DFT results

We ran r2SCAN+rVV10 on AsH3 on H-terminated Si(110), all top-layer Si dangling bonds capped by H (molecular adsorption, coverage 0.80 nm⁻²) and found that its shortest non-bonded adsorbate As to surface H distance is 2.93 angstrom and its largest As-H bond length change, adsorbed minus free molecule is 0.002 angstrom.